| compound | symmetry | case | method | remark | electron affinity [eV] |
|---|---|---|---|---|---|
| GeSb<sub>2</sub>Se<sub>2</sub>Te<sub>2</sub> | R3m, rhombohedral | 2D sheet, layer number N = 1 | rSCAN | doubtful | 5.15 |
| LuOF(0001) slab | R-3m, rhombohedral | 12.4 Å thick film | HSE06@PBE | - | 1.72 |
| sodium bismuth fluoride (11-20) | No. 166 | 4.1 Å thick film | PBE0@PBE | - | 1.80 |
| GeSiN<sub>2</sub>O(010) slab | Cc, monoclinic | 11.4 Å thick film | HSE06@PBE | - | 3.80 |